reaction Sc(acac)3* → Sc(CH3C(O)CHC(CH2)O)(acac)2* + H* on Al/Sc-terminated Al3Sc(111) precovered with 6.9 H per nm², 2.03 nm² cell, acac: acetylacetonate
functional: harmonic transition-state theory on rev-vdW-DF2
remark: this method missed its lab check on clean surfaces' barriers; the search may have missed a lower arrangement of the layer; any barrier to entering the layer is left out; may be too fast, as any rise to the separated fragments isn't counted
log10(reaction probability per collision from the gas) at 300 °C, site blocking by the layer ignored: 0.0

molybdenum hemicarbide [Pbcn], Hf in solid solution, chemical potentials bounded by the elemental phases or spontaneous vacancy formation, competing compounds not considered
functional: RPBE on r2SCAN geometries
remark: the same calculation in r2SCAN missed its lab check
activation energy for Mo-vacancy-mediated diffusion at equilibrium under Mo-rich conditions, referenced to the most stable site: 5.02 eV
equilibrium Ea for Mo-vacancy-assisted diffusion from the ground-state site, C-rich: 4.75 eV

ditantalum carbide [P-3m1], vacancy-assisted Re migration, replacing tantalum, with a tantalum-site vacancy as its partner
functional: r²SCAN
remark: a structure wasn't relaxed in its final electronic state
Bader charge on Re at the saddle point: -0.54 e
transition-state rhenium magnetic moment: 1.17 μ_B
V_rel (saddle point): -3.4 Å3
minimum Re-Ta distance at the transition state: 2.67 Å
minimum Re-C distance at the transition state: 2.93 Å

low-density amorphous structure of InGaZnO4 at 5.24 grams per cubic centimetre, O atom (neighbours Zn at 1.91 Å (which has 3 O), Ga at 1.91 Å (3 O), Zn at 1.92 Å (4 O), Zn at 2.11 Å (4 O); 2.74 Å from the defect) at an O vacancy (charge 0; the missing O was bonded to 1 In, 1 Ga and 1 Zn; nearest metals In at 1.4 Å, Ga at 1.4 Å, Zn at 2.6 Å, Zn at 3.4 Å and Zn at 3.5 Å), broadening = 1 eV, energy calibrated to expt. ZnO peak
functional: LAK with a full core hole on r2SCAN geometries
remark: such values missed their lab check; a learned potential made the glass
rising-edge energy at 0.25 Mb in the O K-edge absorption spectrum: 532.18 eV
O K-edge XAS centroid (528–548 eV): 538.72 eV
O K-edge NEXAFS peak position (1st of 4): 535.1 eV
O K-edge photoabsorption peak location (no. 2 of 4): 537.1 eV
photon energy at the 3rd of 4 O K-edge absorption maxima: 541.6 eV
location of the 4th of 4 maxima in the O K-edge absorption cross-section: 545.0 eV

Mo/Si-terminated tetragonal MoSi2(110) with one Mo atom at 0.1 Å depth replaced by Nb
functional: RPBE on rescaled rev-vdW-DF2 geometries
remark: the same calculation in rev-vdW-DF2 missed its lab check on pure metals
substitution energy E_sub (Nb on the Mo site, elemental solid reference states): -0.11 eV
impurity segregation energy, E(this site) − E(same site type 4.6 Å deep): -0.31 eV

amorphous Ga2O3, O atom (bonded to 4 Ga at 1.92 to 2.07 Å), defect-free, melt-quenched sample 6
functional: HSE06 on r2SCAN geometries
remark: such values missed their lab check; a learned potential made the glass
¹⁷O QCC (C_Q): 2.50 MHz

Ru(0001), with a quarter layer of O in hcp hollows (2×2), C atom (bonded to 3 H and C; 5.1 Å above the adsorbate-free surface's top heavy atom; one of 3 alike) of intact adsorbed Mo(NtBu)2(NMe2)2, coverage 0.57 per nm²
functional: r2SCAN+rVV10
interatomic distance between bonded C and H atoms: 1.09 Å
internuclear distance of the carbon-carbon bond: 1.53 Å

Ti at the Σ11 (332)[1-10] STGB in fcc Al, Al-site substitution, solute areal density 0.89 nm⁻²
functional: r2SCAN + Landauer transport
remark: this method missed its lab check on pure metals' clean boundaries; may not be converged
solute-induced increase in specific grain boundary resistance: 0.090 fΩ m²
resistance-area product: 0.457 fΩ m²
average reflection probability R: 38.8 %
ballistic Landauer conductance per unit area: 0.8503 ×10¹⁵ S/m²